Simulation summary

At the GGA-PBEsol level, a neutral aluminum vacancy (site 1 of 4) in Al6As3SbP2 in Cm, #8 (36-site supercell) (remark: doubtful) shows a net spin magnetic moment per cell of 0.332 μB and a maximum local spin moment of 0.056 μB.
At the PBE+D3(BJ) level, substitutional antimony on the selenium site (next to 3 W) in MoWS2Se2 in P3m1, #156 (substitution level 1/8) (remark: doubtful: the moment doesn't fit the electron count, so bands are partly filled on this k-mesh) shows a net spin magnetic moment per cell of 0.739 μB and a maximum local spin moment of 0.083 μB.
According to r2SCAN+rVV10, a neutral carbon self-interstitial in 4H-SiC (72-site supercell) has a net spin magnetic moment per cell of 2 μB and a maximum local spin moment of 0.240 μB.
According to GGA-PBE, a neutral gallium vacancy in Ga3PO7 in R3m, #160 (33-site supercell) has a net spin magnetic moment per cell of 3 μB and a maximum local spin moment of 0.508 μB.
According to PBE+D3(BJ), substitutional aluminum on the silicon site (site 1 of 4) in GeSi2N4 in Pm, #6 (substitution level 1/12) (remark: doubtful) has a net spin magnetic moment per cell of 0.000 μB and a maximum local spin moment of 0.000 μB.
According to r²SCAN, a neutral nitrogen vacancy (site 3 of 4) in Ge3N4 in P31c, #159 (28-site supercell) (remark: doubtful) has a net spin magnetic moment per cell of 0.499 μB and a maximum local spin moment of 0.105 μB.
According to WC, a neutral arsenic self-interstitial in Al4As3P in P-43m, #215 (64-site supercell) has a net spin magnetic moment per cell of 1 μB and a maximum local spin moment of 0.511 μB.
According to HSE, S substituting for Se (3-fold site) in Nb4VSe8 in P63/mmc (1 in 16) has a net spin magnetic moment per cell of 4.481 μB and a maximum local spin moment of 1.947 μB.
At the GGA-PBE level, a neutral phosphorus self-interstitial in GaInPAs in Cm, #8 (36-site supercell) shows a net spin magnetic moment per cell of 0.973 μB and a maximum local spin moment of 0.148 μB.
At the HSE level, a neutral oxygen vacancy (site 1 of 3) in Ru2SrBaO6 in Imm2, #44 (30-site supercell) shows a net spin magnetic moment per cell of 12 μB and a maximum local spin moment of 1.784 μB.
According to PBE+U, a neutral S vacancy (6-fold site) in AgCrS2 in R3m (under -2% of biaxial strain in the (0001) plane, 28-atom cell) has a net spin magnetic moment per cell of 21 μB and a maximum local spin moment of 3.329 μB.
According to GGA-PBE, a neutral antimony vacancy in half-Heusler NiScSb in F-43m, #216 (48-site supercell) (remark: doubtful: the moment doesn't fit the electron count, so bands are partly filled on this k-mesh) has a net spin magnetic moment per cell of 0.741 μB and a maximum local spin moment of 0.069 μB.
According to revPBE+D3(BJ), a neutral aluminum vacancy (site 3 of 3) in Al5GaN6 in R3, #146 (48-site supercell) has a net spin magnetic moment per cell of 3 μB and a maximum local spin moment of 0.710 μB.
According to r2SCAN+rVV10, substitutional nitrogen on the oxygen site (site 1 of 3) in B-Ta2O5 (dopant: N, 5%) has a net spin magnetic moment per cell of 1 μB and a maximum local spin moment of 0.541 μB.
At the GGA-PBEsol level, N substituting for C (site 2 of 3) in SnC in P63mc (1 in 18) (remark: doubtful) shows a net spin magnetic moment per cell of 0.244 μB and a maximum local spin moment of 0.023 μB.
At the BLYP level, substitutional titanium on the antimony site in a sheet of BiSbTe3 (substitution level 1/4) shows a net spin magnetic moment per cell of 1 μB and a maximum local spin moment of 0.907 μB.
According to LAK, a neutral gallium vacancy (site 1 of 2) in Al3Ga2InN6 in P1, #1 (24-site supercell) has a net spin magnetic moment per cell of 3 μB and a maximum local spin moment of 0.547 μB.
At the GGA-PBE level, substitutional iron on the gallium site in GaIn3As4 in P-43m, #215 (substitution level 1/4) (remark: doubtful: the moment doesn't fit the electron count, so bands are partly filled on this k-mesh) shows a net spin magnetic moment per cell of 4.776 μB and a maximum local spin moment of 3.252 μB.
At the r2SCAN+D3(BJ)-ATM level, N substituting for O (3-fold site) in ZnWO4 in P2/c (6.25% N) shows a net spin magnetic moment per cell of 1 μB and a maximum local spin moment of 0.628 μB.
At the WC level, Au substituting for Cd in CsCdBr3 in P63/mmc (1 in 6) shows a net spin magnetic moment per cell of 1 μB and a maximum local spin moment of 0.324 μB.
According to GGA-PBE, a neutral Ga vacancy in InGaAlN3 in P3m1 (under -1.5% of biaxial strain in the (0001) plane (on the ordered crystal's own axes), 24-atom cell) (remark: doubtful: the moment doesn't fit the electron count, so bands are partly filled on this k-mesh) has a net spin magnetic moment per cell of 1.427 μB and a maximum local spin moment of 0.411 μB.
At the PBE+D3(BJ) level, substitutional bromine on the selenium site (site 3 of 4) in MoW3Se4Te4 in P3m1, #156 (substitution level 1/12) (remark: doubtful) shows a net spin magnetic moment per cell of 0.364 μB and a maximum local spin moment of 0.065 μB.
According to rSCAN, a neutral cadmium vacancy (site 1 of 4) in HgCd2S3 in P3m1, #156 (36-site supercell) (remark: doubtful: the moment doesn't fit the electron count, so bands are partly filled on this k-mesh) has a net spin magnetic moment per cell of 1.038 μB and a maximum local spin moment of 0.158 μB.
According to LDA, substitutional boron on the carbon site (site 3 of 5) in SnSi4C5 in Cm, #8 (substitution level 1/15) (remark: doubtful) has a net spin magnetic moment per cell of 0.331 μB and a maximum local spin moment of 0.055 μB.